DFT results

an optimally tuned hybrid (PBE-based) gives RbAlTiO₄ (#173) an optimally tuned short-range exact-exchange fraction of 29.5 % and a quadratic spread of the Wannier function used to tune the functional of 1.21 Å².